| Crystal | Symmetry | Case | Method | Remark | Result |
|---|---|---|---|---|---|
| TaRuRhGe(100) slab | I-4m2, No. 119 | 6.0 Å slab | BEEF-vdW | - | electron work function 4.7 eV |
| Ru2ZnO6 | P42/mnm, No. 136 | Mo_Ru, 1 out of 8 | DFT-HSE06 | doubtful: the average over energy may be far from the value at the Fermi level itself, and can even change the other way | mean density of states in a window of roughly ±0.4 eV centred on EF 0.334 states/eV per atom |